Computed values

Crystal & Symmetry & System & Functional & Remark & Result & experiment \\
\hline
interstitial O in amorphous In-Zn oxide (In:Zn = 1:1) & - & at a site where it rests at charge 0 as a peroxide ion, with O bonded to Zn at 1.97 Å, In at 2.33 Å, In at 2.40 Å, and O bonded to In at 2.17 Å, Zn at 2.35 Å, In at 2.38 Å, Fermi level at the conduction band minimum, against ½O2 & r²SCAN & a learned potential made the glass; not checked against measurements, and a related check on crystals missed; one site in one model & formation energy (charge 0) 0.67 eV; formation energy (charge -2) -0.01 eV & - \\
wurtzite Al₀.₇₅Sc₀.₂₅N co-doped with Ca (2.08% of cation sites) and Hf (2.08% of cation sites) & - & fully relaxed, one Al₃₄Sc₁₂HfCaN₄₈ SQS, uniform switching through the layered hexagonal (P6_3/mmc) structure & r²SCAN+rVV10 & this method missed its lab check; real films switch at far lower fields & intrinsic coercive field from the path's steepest slope (forward) 16.9 MV/cm; intrinsic coercive field from the path's steepest slope (backward) 15.7 MV/cm & - \\
amorphous HfO₂ surface bearing 6.7 OH groups per nm² & - & H2O adsorbed on a full inhibitor layer of pyrrole (bound by pyrrole + OH* → C4H4N* + H2O; 3.3 per nm²), simulation cell cross-section 1.19 nm² & ωB97M-V//r²SCAN+rVV10 & r2SCAN+rVV10 missed its lab check on layers' densities and losses; one patch of a glass that a learned potential made & molecular adsorption energy (negative if bound) -1.11 eV & - \\
indium gallium zinc oxide (ZnInGaO₄) & #160 & interstitial iron (Feᵢ), ordered structure, charge state +3, 5 unpaired electrons, phonon-carrier scattering neglected, directionally averaged & r²SCAN + T-matrix and Boltzmann transport & this method missed its lab check on dopants that give free carriers; the defect's scattering is probably a little low; leaves out scattering by the defect's spin or reorientation; the real, disordered material conducts heat much less well & lattice thermal conductivity at 300 K (1e17 defects/cm³) 24.7 W/(m K); lattice thermal conductivity at 300 K (1e18 defects/cm³) 24.5 W/(m K); lattice thermal conductivity at 300 K (1e19 defects/cm³) 22.8 W/(m K); lattice thermal conductivity at 300 K (1e20 defects/cm³) 16.5 W/(m K); lattice thermal conductivity at 300 K (1e21 defects/cm³) 8.71 W/(m K) & - \\
L21 Ni₂TaAl & - & - & r²SCAN & the lattice has imaginary phonons at 295 K in one or more functionals & lattice constant a 5.936 Å & a = 5.949 Å (Cu2MnAl type) \\
LaPtGe & I41md & r2SCAN structure & r²SCAN + SOC + Boltzmann transport with a constant relaxation time & the same calculation in r2SCAN missed its lab check on Hall coefficients for a constant mean free path & ordinary weak-field Hall coefficient at 295 K (negative if electron-like) (field along a) 3.81 ×10⁻¹⁰ m³/C; ordinary weak-field Hall coefficient at 295 K (negative if electron-like) (field along c) -1.02 ×10⁻¹⁰ m³/C; ordinary weak-field Hall coefficient at 295 K (negative if electron-like) (averaged over directions) 2.20 ×10⁻¹⁰ m³/C & - \\
a single Ru adatom on Ru(0001) with Zn in a quarter of its top layer & - & - & r²SCAN+rVV10 & this method missed its lab check on metal adatoms; the slab's magnetism may be an artefact; the added element's arrangement is assumed & adsorption energy from the free atom (negative if bound) -5.350 eV & - \\
gas-phase reaction BBr3 → BBr2 + Br & - & - & ωB97M(2)//PBE0-D3(BJ) & not checked against measurements & bond dissociation enthalpy at 298 K 415.6 kJ/mol & - \\
amorphous Al₂O₃ surface bearing 7.2 OH groups per nm² & - & reaction [C4H9O3P]H* + MoCl5 → [C4H9O3P]MoCl4* + HCl at a full inhibitor layer of butylphosphonic acid (bound by BuPO3H2 + OH* → PC4H10O3* + H2O; 5.4 per nm²), less one molecule per cell,, simulation cell cross-section 1.11 nm² & rev-vdW-DF2//r²SCAN+rVV10 & not checked against measurements; a chelated product may be lower; one patch of a glass that a learned potential made; the reference layer relaxed to a lower form; the slab has a lower form & reaction energy (from the separated reactants to the separated products) -0.59 eV & - \\
RuH(PF₃)₄ adsorbed on Ru/Si-terminated CsCl-type RuSi(110) & - & - & r²SCAN+rVV10//rev-vdW-DF2 & the same calculation in rev-vdW-DF2 missed its lab check; some starts fell apart, so it may be short-lived & formation energy (against Ru(s), HF(g), PH3(g) and H2(g)) -9.81 eV & - \\
hexagonal lanthanum oxide & - & interstitial nickel (Niᵢ), at the chemical-potential limit giving the lowest formation energy, Δμ(Ni) = 0 eV (elemental reference) & r²SCAN with HSE06 band edges & a lower state may be missing; an unsure finite-size correction; not checked against measurements & formation energy with Fermi level at valence band top (charge +4) -3.83 eV & - \\
stack of fcc iridium (111) topped by C40-phase TaSi₂ (0001) & - & layers bottom-up, 3:1 surface cells, max. strain 0.7%, close-packed directions parallel & PBEsol + Landauer transport & the same calculation in r2SCAN missed its lab check on sharp joins of pure metals; an idealized interface & specific resistance 2.32 fΩ m²; mean electron reflection probability (incident from the lower Ir) 86.9 %; mean electron reflection probability (incident from the upper TaSi2) 28.5 %; Landauer conductance per area 0.2489 ×10¹⁵ S/m² & - \\
bare (010) surface of NiSi (space group Pnma, b < a and b < c) & - & C atom (in CH3; bonded to 3 H, and to Si of the surface) of reacted AlMe3 (split into C2H6Al (on Ni and Si) and CH3 (on Si)), surface coverage 0.89 nm⁻² & r²SCAN on r²SCAN+rVV10 geometries & the thin slab distorts; the surface is metastable, as it has a lower form; other products may be lower & Bader charge of C (ground state) -0.73 e; Bader charge of C (with the core hole, counting its charge) -1.41 e; adsorbate's gain of Bader electrons with the core hole (which overstates the charge transfer) 0.46 & - \\
otherwise clean Si0.5Ge0.5(001)-2×1, strained to the lattice of Si (−2.0%) & - & reaction CH2* → CH* + H* (decomposition of an adsorbed fragment; the group's H moves to a surface Si atom that is two bonds from its site) bridging the two atoms of one dimer (Si and Si), 2.36 nm² cell & HSE06-D3(BJ)//r²SCAN+rVV10 & r2SCAN+rVV10 missed its lab check on barriers; one random arrangement of the alloy & activation barrier 2.56 eV; reverse barrier 2.06 eV & - \\
α-cristobalite SiO2(101) with 4.9 single silanols per nm² & - & band of the rock of CH3 bonded to N (mixed with the rock of CH3 bonded to C; rock of CH2 bonded to C and N; the higher in wavenumber of 2 such; 3 modes per cell) at the reacting site after the step O-H* + Hf(NEtMe)4 → O-Hf(NEtMe)3* + HNEtMe, 1.6 nm² cell & rev-vdW-DF2 & not checked against measurements; the product may have lower forms & infrared intensity (per cell, field normal to the surface) 9.5 km/mol & - \\
dimer-reconstructed Si(100)-(2×1) surface with each dimer atom capped by one H & - & etch step H(g) → H (on the site's own Si), with the surface's Ge-Si parted (the first reaction of H• near the Si-Si dimer bond of (*Ge)(*Si)(*SiH)SiH; Ge in place of one of the site's Si neighbours), 1.18 nm^2 surface supercell & r²SCAN+rVV10 & not checked against measurements & reaction energy (from the separated reactants to the product) -1.13 eV & - \\